LDA run on Sc2NiGa in P4/mmm finished: mean density of states in a window of roughly ±0.4 eV centred on E_F = 0.666 states/eV per atom
HSE06 run on Zr₃V₃C in No. 227, Si atom occupying a C lattice site, site fraction 1/4 finished: mean density of states in a window of roughly ±0.4 eV centred on E_F = 0.918 states/eV per atom
LDA run on Ga₃N₂P in No. 156, neutral Ga-site vacancy (next to 3 N), cell size N_atoms = 24 finished: mean density of states in a window of roughly ±0.4 eV centred on E_F = 0.296 states/eV per atom
r²SCAN run on La₂Zn₄SnGe₃ in No. 115 finished: mean density of states in a window of roughly ±0.4 eV centred on E_F = 0.373 states/eV per atom
PBEsol run on Ba3ZrRu2O9 in P63/mmc finished: mean density of states in a window of roughly ±0.4 eV centred on E_F = 0.472 states/eV per atom
vdW-DF-cx run on Y₂HfN₃ in No. 164, Zr atom occupying a Hf lattice site, site fraction 1/4 finished: mean density of states in a window of roughly ±0.4 eV centred on E_F = 0.189 states/eV per atom
r²SCAN run on Mg7In in Fm-3m, neutral In vacancy, 64-atom cell (remark: doubtful) finished: mean density of states in a window of roughly ±0.4 eV centred on E_F = 0.377 states/eV per atom
PBEsol run on IrPd₂Te₆ in No. 162, neutral Pd-site vacancy, cell size N_atoms = 27 finished: mean density of states in a window of roughly ±0.4 eV centred on E_F = 0.398 states/eV per atom
LDA run on rutile-type ruthenium dioxide, Sr atom occupying a Ru lattice site, site fraction 1/8 finished: mean density of states in a window of roughly ±0.4 eV centred on E_F = 0.590 states/eV per atom
rVV10 run on SnPt₃Se₈ in No. 12, Sb atom occupying a Pt lattice site (site 1 of 2), site fraction 1/6 (remark: doubtful: it relaxed to a cell whose proportions differ from the given one's by over 8%) finished: mean density of states in a window of roughly ±0.4 eV centred on E_F = 0.283 states/eV per atom
HISS run on Hf₂ZrC₃ in No. 164, neutral C-site vacancy (site 3 of 4), cell size N_atoms = 36 finished: mean density of states in a window of roughly ±0.4 eV centred on E_F = 0.086 states/eV per atom
HSE06 run on Hf5ZrC4N2 in P3m1, neutral C vacancy (site 3 of 4), 48-atom cell finished: mean density of states in a window of roughly ±0.4 eV centred on E_F = 0.172 states/eV per atom
PBEsol run on trirutile WV₂O₆, Au atom occupying a W lattice site, site fraction 1/4 finished: mean density of states in a window of roughly ±0.4 eV centred on E_F = 0.498 states/eV per atom, spin polarisation near the Fermi level = 56.31 %, total magnetization of the cell = 10.71 Bohr magnetons, largest on-site spin moment = 1.219 Bohr magnetons
HSE06 run on Ti₂WMoC₃ in No. 1 finished: mean density of states in a window of roughly ±0.4 eV centred on E_F = 0.284 states/eV per atom
r²SCAN run on Co5Pt7 in Cm finished: mean density of states in a window of roughly ±0.4 eV centred on E_F = 0.753 states/eV per atom, spin polarisation near the Fermi level = -44.15 %, largest on-site spin moment = 2.242 Bohr magnetons
HSE06 run on Ti₅Au₂Al in No. 139, neutral Al-on-Ti antisite (next to 2 Al, 4 Au and 6 Ti), cell size N_atoms = 32 finished: mean density of states in a window of roughly ±0.4 eV centred on E_F = 0.633 states/eV per atom
PBEsol+D3(BJ) run on GaAl₄Se₇ in No. 31 (remark: doubtful: the average over energy may be far from the value at the Fermi level itself, and can even change the other way) finished: mean density of states in a window of roughly ±0.4 eV centred on E_F = 0.229 states/eV per atom
HSE06 run on LaPdGa2Si in C2, Ni substituting for Si, 1 in 5 finished: mean density of states in a window of roughly ±0.4 eV centred on E_F = 0.306 states/eV per atom
r²SCAN run on Ir₂ZnGa in No. 65 finished: mean density of states in a window of roughly ±0.4 eV centred on E_F = 0.241 states/eV per atom, G_VRH = 106.8 GPa, isotropic Young's modulus in the Voigt–Reuss–Hill (VRH) scheme = 279.3 GPa, Poisson's ratio ν_H in the Hill approximation = 0.307, longitudinal wave speed c_L in a polycrystal = 4.923 km s⁻¹, v_t (polycrystal) = 2.599 km s⁻¹
r²SCAN run on SrCa4Ag2 in P21/m, neutral Sr vacancy, 28-atom cell finished: mean density of states in a window of roughly ±0.4 eV centred on E_F = 0.803 states/eV per atom
TPSS run on CaRh₂B₂ in No. 70, neutral Ca-on-Rh antisite, cell size N_atoms = 30 finished: mean density of states in a window of roughly ±0.4 eV centred on E_F = 0.323 states/eV per atom
HSE06 run on IrRhNiAl₃ in No. 156, neutral Ir-site vacancy, cell size N_atoms = 36 finished: mean density of states in a window of roughly ±0.4 eV centred on E_F = 0.329 states/eV per atom
vdW-DF-C09 run on PtNiCu₆ in No. 12 finished: mean density of states in a window of roughly ±0.4 eV centred on E_F = 0.535 states/eV per atom
PBEsol run on Ba2PtCuSb2 in P-6m2, neutral C interstitial, 24-atom cell finished: mean density of states in a window of roughly ±0.4 eV centred on E_F = 0.354 states/eV per atom